First-principles data

compound	symmetry	case	method	E_vac − E_VBM [eV]
CdZn2S2Se (11-20)	R3m, rhombohedral	thickness t = 9.8 Å	HSE	6.32
LaCuO3 (010)	Ama2, orthorhombic	thickness t = 12.7 Å	r²SCAN	4.86
Al2SbBi	I-42d	(110) surface, 4.4 Å film	HSE	5.26
In2AsSb (110)	I-42d, tetragonal	thickness t = 8.9 Å	LDA	4.92